Computed values

r2SCAN+D4 predicts that YCl2 (R3m) has an incompressibility of 24 GPa. DFT-PBEsol predicts that the layered perovskite Sr2MoO4(100) surface has a surface energy σ of 1.16 J/m^2. a learned potential (on structures that it relaxed and DFT didn't) gives inverse spinel Zn2SnO4 (Imma) (ion: H, by: interstitial, directions: 1) a hydrogen interstitial migration energy along the most favorable pathway (machine-learning potential) of 0.26 eV. DFT-r2SCAN gives the NiRh3Cd2(10-17) surface (R-3m) (no spin) a surface energy σ of 1.69 J/m^2.